* GaIn2N4Sc (space group No. 156): PBEsol atomic volume 14.1 Å³/atom
* W4GeSi7 (space group Amm2), at 4 GPa: LDA DOS within ~0.4 eV of E_F 0.134 states/eV per atom
* Fe3CoPtNi (space group P3m1): LDA a-axis length 3.962 Å, c-axis length 4.966 Å, volumetric mass density 11.81 g cm⁻³, mean nearest-neighbour distance 2.364 Å, shortest Pt nearest-neighbour distance 2.472 Å, maximum distance from Pt to its first-shell neighbors 2.737 Å
* Ba2Tb2Cr4O11 (space group Cmmm): PBE+U a-axis length 7.946 Å, b-axis lattice constant 15.47 Å, c-axis length 3.913 Å